Calculated properties

PbCdSSe (R3m) by DFT-PBE (remark: without LO-TO splitting) → highest-frequency Γ mode without LO–TO splitting 192 cm-1
HfTiN (Cmmm) by DFT-PBEsol (remark: without LO-TO splitting) → highest-frequency Γ mode without LO–TO splitting 613 cm-1